Simulation summary

Compound; Case; Functional; Remark; Isotropic ¹⁷⁷Hf hyperfine coupling a [MHz]; Axial ¹⁷⁷Hf hyperfine coupling b (A∥ = a + 2b) [MHz]
m-HfO2; Si–O complex (Si_Hf–O_i), charge -1, spin 1/2, about C1 symmetry, nucleus: Hf with 7 O at 2.06 to 2.20 Å, 2.14 Å from the atom with the most spin; DD-PBE0 on HSE06 geometries; "this charge is never the stable one; the isotropic part lacks core polarization"; -8.52; 0.73